DFT results

## gaseous CBr2I2, name: dibromodiiodomethane
binary-encounter-Bethe (BEB) theory on Hartree-Fock orbitals with an ωB97M-V threshold results
remark: not checked against measurements
total electron-impact ionization cross section at 10 eV: 0.163 Å²
total electron-impact ionization cross section at 12 eV: 1.56 Å²
total electron-impact ionization cross section at 15 eV: 4.88 Å²
total electron-impact ionization cross section at 20 eV: 9.84 Å²
total electron-impact ionization cross section at 30 eV: 15.6 Å²
total electron-impact ionization cross section at 50 eV: 19.2 Å²